Computed values

Crystal	Symmetry	Case	Functional	Remark	Site spin magnetisation (Voronoi-cell integration) [electrons]
diamond cubic silicon	Fd-3m	Ge–H defect pair (Ge_Si–H_i), charge 0, spin 1/2, about C3v symmetry, nucleus: Si with 4 Si at 2.34 to 2.36 Å, 8.15 Å from the atom with the most spin, mean of 3 alike	r2SCAN on HSE06 geometries	this charge is never the stable one; probably depends on the cell's size	0.011